r²SCAN predicts that a TaNbC(10-10) slab (space group P3m1, no. 156) (outermost layer Nb, subsurface C and, on the other side, outermost layer Ta, subsurface C) has an average surface energy of the two slab faces of 3.60 J/m² and a half the trace of the mean surface stress tensor (tensile positive) of 2.3 N/m.
HSE predicts that a Ga2Se5(20-1) slab (space group C2/m, no. 12) (outermost layer Se, subsurface Se and Ga, from the bulk band edges) has a valence band maximum below the vacuum level of 5.76 eV.
r2SCAN+rVV10 with HSE06 band edges gives a Rb-on-In antisite defect in Cs2RbInP2 (space group Ibam, no. 72) (remark: further charges may be stable) a (2+/+) defect level above the top of the valence band of 0.07 eV, a (2+/+) defect level below the bottom of the conduction band of 1.48 eV, a (-/2-) defect level above the top of the valence band of 0.98 eV and a (-/2-) defect level below the bottom of the conduction band of 0.57 eV.
DD-RSH-CAM predicts that Pr-site Zr in NaPrTe2 (space group Fd-3m, no. 227) (remark: further charges may be stable; 4f levels left out) has a (+/0) defect level above the top of the valence band of 1.44 eV and a (+/0) defect level below the bottom of the conduction band of 0.42 eV.
r²SCAN gives a disordered solid solution of Mg0.25Zn0.75TiO3 (space group R-3, no. 148) a mixing enthalpy of -0.7 meV atom⁻¹, an Ω (regular solution model) of -0.019 eV per shared site, a mass density of 4.87 g/cc and a departure of the cell volume from Vegard's law (positive if larger) of 0.0 %.
r2SCAN+rVV10 with HSE06 band edges gives S-site F in cinnabar (HgS) a (+/-) defect level above the top of the valence band of 1.35 eV and a (+/-) defect level below the bottom of the conduction band of 0.86 eV.
r2SCAN with HSE06 band edges gives Ba-site K in Ba2MgB6O12 (space group R-3, no. 148) (under the most favorable growth conditions for the defect) (remark: further charges may be stable) a formation energy at the VBM for charge state 0 of 1.92 eV and a formation energy at the VBM for charge state -1 of 3.59 eV.
r2SCAN with HSE06 band edges predicts that an Y interstitial in scheelite-type YVO4 (remark: further charges may be stable) has a number of unpaired electrons (q = +3) of 0.00, a number of unpaired electrons (q = +2) of 1 and a number of unpaired electrons (q = 0) of 1.
r²SCAN gives a neutral La vacancy in LaAlSn (space group I41md) (La-rich) a defect formation energy of 3.11 eV.
r2SCAN+rVV10 predicts that TiP2O6F2 (space group P-3m1, no. 164) has an area-normalized exfoliation energy of 17.8 meV/Å^2, an energy per atom required to isolate a layer from the bulk of 38 meV atom⁻¹, a monolayer ionization potential of 8.15 eV, a depth of the monolayer conduction band minimum below the vacuum level of 5.32 eV and a layer height h from lowest to highest nucleus of 6.13 Å.
r2SCAN with HSE06 band edges predicts that F on O's site in pyrite-type SnO2 (space group Pa-3) (in the growth that favours it most) has a formation energy for E_F in the middle of the band gap of -1.34 eV.
HSE gives a Li interstitial in Na2Li(NH2)3 (space group P42/m, no. 84) a (+/0) defect level above the top of the valence band of 3.96 eV and a (+/0) defect level below the bottom of the conduction band of 0.03 eV.
HSE predicts that a (100)-oriented surface of lindbergite (MnC2O4·2H2O) (outermost layer H, subsurface O, from the bulk band edges) has a valence band maximum below the vacuum level of 5.84 eV.
HSE predicts that Zr-site Sc complexed with a vacancy on the O sublattice in monoclinic ZrO2 has an E_bind (Sc_Zr^{0} + V_O^{2+} → (Sc_Zr–V_O)^{2+}, positive if bound) of 0.54 eV, an E_bind (Sc_Zr^{-} + V_O^{2+} → (Sc_Zr–V_O)^{+}, positive if bound) of 0.78 eV, an E_bind (Sc_Zr^{-} + V_O^{+} → (Sc_Zr–V_O)^{0}, positive if bound) of 0.43 eV and an E_bind (Sc_Zr^{-} + V_O^{0} → (Sc_Zr–V_O)^{-}, positive if bound) of 0.00 eV.
r²SCAN gives a Ba6PdCu(10-11) slab (space group P-31c, no. 163) (outermost layer Ba, subsurface Ba, Ba, Cu and Pd) a work function of 2.32 eV.
r2SCAN+rVV10 predicts that a random alloy of Pb0.875V0.125O (space group P4/nmm) has a mean abs. μ_spin in V spheres of 1.77 μ_B.
HSE gives the (001) surface of Bi2O(SO4)2 (space group P-1) (ending in O over O and O, from the bulk band edges) a CBM depth below vacuum of 3.42 eV.
r²SCAN gives a NiCuSb2(0001) slab (space group P-3m1, no. 164) (outermost layer Cu, subsurface Sb) a work function of 3.84 eV.
r²SCAN gives an Au2InSn(010) slab (space group Pmmn, no. 59) (outermost layer a half layer of InSn, subsurface 2 Au) a surface energy per unit area of 1.00 J/m².
r2SCAN+rVV10 with HSE06 band edges predicts that S-site N in alpha-La2S3 (4c position, (x, y, z) = (0.15, 0.25, 0.78), growth chemical potentials minimizing the defect's E_form) has a formation energy at the VBM for charge state +3 of 1.70 eV, a formation energy at the VBM for charge state +2 of 0.87 eV, a formation energy at the VBM for charge state +1 of 1.11 eV and a formation energy at the VBM for charge state -1 of 2.88 eV.
r²SCAN predicts that the (111) surface of Fe9Co7 (space group Pm-3m) (ending in 4 Fe over 4 Co) has a work function of 4.11 eV.
r2SCAN+rVV10 gives a SbOF3(010) slab (space group P-1, no. 2) (outermost layer 2 F, subsurface Sb, from the bulk band edges) a CBM depth below vacuum of 6.31 eV.
PBE0 gives Si-site P complexed with Si-site Ti in β-Si3N4 an E_bind (P_Si^{+} + Ti_Si^{0} → (P_Si–Ti_Si)^{+}, positive if bound) of 0.18 eV, an E_bind (P_Si^{+} + Ti_Si^{-} → (P_Si–Ti_Si)^{0}, positive if bound) of 0.94 eV and an E_bind (P_Si^{-} + Ti_Si^{-} → (P_Si–Ti_Si)^{2-}, positive if bound) of 0.20 eV.
r2SCAN+rVV10 with HSE06 band edges gives Te-site Sb in sulvanite-type Cu3VTe4 (space group P-43m, no. 215) a (0/-) defect level above the top of the valence band of 0.17 eV and a (0/-) defect level below the bottom of the conduction band of 0.92 eV.
r²SCAN gives Sc2S3 (space group Fddd, no. 70) a shortest Sc–S bond length of 2.56 Å.
r2SCAN with HSE06 band edges gives a N interstitial in Sr2NbN3 (space group C2/c, no. 15) (remark: further charges may be stable) an emission FWHM at 300 K for hole capture in charge state -1 of 0.55 eV.
r2SCAN+U gives a (100)-oriented surface of CoFeO(PO4) (space group Pnma, no. 62) (outermost layer O, subsurface Fe, from the bulk band edges) a valence band maximum below the vacuum level of 8.19 eV.
r²SCAN gives a self-trapped electron in 3C-SiC (space group F-43m) (remark: no self-trapped carrier was found) an E_ST of 0.00 eV.
HSE gives a VFe4AlSi2(10-11) slab (space group R-3m, no. 166) (outermost layer a half layer of Al, subsurface Fe, from the bulk band edges) a valence band maximum below the vacuum level of 4.28 eV.
r²SCAN predicts that a self-trapped hole polaron in Pb2(SO4)F2 (space group C2/c, no. 15) has an E_ST of 0.35 eV, a level energy relative to the VBM (E − E_VBM) of 1.85 eV and a distortion energy E_dist of 1.50 eV.
HSE gives Zn-site Li complexed with O-site N in wurtzite ZnO (remark: the host may rearrange around Li_Zn–N_O(+2)) a metastable (3+/2+) defect level above the top of the valence band of 0.35 eV, a metastable (3+/2+) defect level below the bottom of the conduction band of 2.18 eV, a metastable (2+/+) defect level above the top of the valence band of 1.25 eV and a metastable (2+/+) defect level below the bottom of the conduction band of 1.28 eV.
r²SCAN predicts that the (100) surface of Y5Ir3 (space group P4/ncc) (ending in Y over Ir) has an outward displacement of the outermost Y atoms relative to the slab centre of -0.06 Å.